Calculated properties

Compound; Space group; System; Functional; Result
ordered InGa0.5Al0.5O3; Cm, no. 8; sheared by +2.25% between the [100] and [010] axes; MACE-MPA-0 (machine-learned potential); "energy relative to the unstrained cell 0.561 meV/atom; shear stress 0.743 GPa"
ordered CdS0.5Te0.5; P-4m2, no. 115; +0.5% (110) biaxial strain; Stillinger-Weber (force field); "energy relative to the unstrained cell 0.382 meV/atom; mean in-plane stress, positive in tension 0.419 GPa"